crystal & symmetry & method & remark & result \\
\hline
MgCuZn$_2$Se$_4$ & I$\bar{4}$2m & HSE06 & doubtful: it includes the strain energy of another functional's geometry & formation energy -0.7 eV per atom \\
MnFeGe & Cmcm & PBEsol & - & average DOS within approximately ±0.4 eV of the Fermi level 0.878 states/eV per atom; spin polarisation near the Fermi level -0.24 %; highest spin moment of any atom 2.260 Bohr magnetons \\